First-principles data

SiO2/4H-SiC(11-20) structure after nitridation, Si atom (bonded to 4 O at 1.60 to 1.64 Å; 6.0 Å from the defect's centre; 3.5 Å into the amorphous SiO2 from the interface) at interstitial H (charge +1; 0.1 Å into the amorphous SiO2 from the interface) in a stack by HSE06 ΔSCF (remark: atoms' shifts narrowly missed their lab check; one small model of the interface; the frozen core made Si's shifts 12% too large in test molecules) → XPS binding-energy shift of Si 2p from the same atom's defect-free value 0.37 eV
compressively strained SiO2/Si(001) (1.5% biaxial), Si atom (bonded to 1 O at 1.62 Å and 3 Si at 2.31 to 2.32 Å; bonded to the added O; 8.7 Å into the Si from the other interface) at interstitial O (charge 0; 8.1 Å into the Si from the interface) in a stack by PBEsol ΔSCF on HSE06 geometries (remark: atoms' shifts narrowly missed their lab check; one small model of the interface; the frozen core made Si's shifts 12% too large in test molecules) → XPS binding-energy shift of Si 2p from the same atom's defect-free value 0.49 eV, Si 2p ΔBE, initial-state part (with defect minus without, same atom) 0.21 eV, ΔEB^final(Si 2p), screening term only, vs. the same atom without the defect 0.28 eV